Formula, Symmetry, Functional, Bulk modulus K [GPa]
LiCo5, "P4/mmm, no. 123", DFT-PBEsol, 138
Hg2BeSSe2, P3m1, PET-MAD-S 1.6 (machine-learned potential), 54
antiperovskite Mg3NBi, -, DFT-PBEsol, 77
Ga4HgAs4S, "R3m, no. 160", MACE-MPA-0 (machine-learned potential), 59
Sn5Cu, "Cmmm, no. 65", PET-OMat-S (machine-learned potential), 51
Ga2Fr2P2O, "C2/m, no. 12", PET-MAD-S 1.6 (machine-learned potential), 30
In4Se3S, "R3m, no. 160", HSE06+D3(BJ), 33
Ba2Mg, I4/mmm, DFT-HSE06, 12